Calculated properties

[r2SCAN] Sc4InGe3O4 (102) surface (P-4m2): surface energy = 0.88 J/m^2
[r2SCAN+rVV10] Na2InAlSn4 (111) surface (Cc) (remark: may be polar): surface energy = 0.67 J/m^2
[r2SCAN] PbPt6O8 (111) surface (Pm-3): surface energy = 1.17 J/m^2
[r2SCAN+rVV10] MgSb2S4 (103) surface (Pnma): surface energy = 0.43 J/m^2
[r2SCAN] Ba3Au4Al4 (Immm), (107) surface: surface energy = 0.69 J/m^2
[r2SCAN+rVV10] Zn4In15GaO4N16 (P1), (100) surface: surface energy = 1.31 J/m^2
[r2SCAN+rVV10] Li5Te4F (I-4), (100) surface: surface energy = 0.17 J/m^2
[r2SCAN] KTlRe2O8 (01-1) surface (P-1): surface energy = 0.18 J/m^2
[r2SCAN] Pt2SiS2 (021) surface (Pbcn): surface energy = 0.82 J/m^2
[r2SCAN] Ru2HfGa (111) surface (Fm-3m): surface energy = 2.51 J/m^2
[r2SCAN] CaAg2Si2 (P4/nmm), (112) surface: surface energy = 0.74 J/m^2
[r2SCAN+U] Ni2Ga2Ge2O9 (0001) surface (P-3c1): surface energy = 0.94 J/m^2
[r2SCAN] LaCu2BS4 (10-12) surface (P3121): surface energy = 0.69 J/m^2
[r2SCAN] CsVN2 (010) surface (Cmce): surface energy = 0.12 J/m^2
[r2SCAN] LiMg5Sn5VN12 (011) surface (Pc) (remark: may be polar): surface energy = 1.71 J/m^2
[r2SCAN] CdSnP8 (1-11) surface (P-1): surface energy = 0.26 J/m^2
[r2SCAN+rVV10] CaGe3Te4 (10-11) surface (R3m) (remark: may be polar): surface energy = 0.41 J/m^2
[r2SCAN] pyrite-type NiF2 (111) surface: surface energy = 0.74 J/m^2
[r2SCAN] LiRu2Si (331) surface (Fm-3m): surface energy = 2.01 J/m^2
[PBEsol] FePd2Be15 (01-11) surface (P3m1): surface energy = 2.50 J/m^2
[r2SCAN] Ba3AgHgSb3 (30-32) surface (P-6): surface energy = 0.53 J/m^2
[r2SCAN] Ta8MoGa2Sn (Cccm), (331) surface: surface energy = 2.10 J/m^2
[r2SCAN] Pt3P3S3Cl (510) surface (Cc): surface energy = 0.70 J/m^2
[PBEsol] TiTa4N6 (P6322), (11-20) surface: surface energy = 2.51 J/m^2
[r2SCAN] Sn3As4 (411) surface (P-43m) (remark: may be polar): surface energy = 0.59 J/m^2
[r2SCAN] BeB6C (111) surface (C2/m): surface energy = 2.74 J/m^2
[r2SCAN+rVV10] Bi2CuI7 (P1), (001) surface (remark: perhaps lowered by a distortion): surface energy = 0.18 J/m^2
[r2SCAN+rVV10] CsAsTe (101) surface (P-421c): surface energy = 0.21 J/m^2
[r2SCAN] Ni2In-type MnCoSi (P63/mmc), (10-12) surface (remark: perhaps lowered by a distortion): surface energy = 1.42 J/m^2
[r2SCAN] chalcopyrite CdSiSb2 (103) surface: surface energy = 0.55 J/m^2
[r2SCAN+U] MgFe2PtO6 (10-14) surface (R3) (remark: may be polar): surface energy = 1.60 J/m^2
[r2SCAN] monazite-type YPO4 (010) surface: surface energy = 0.69 J/m^2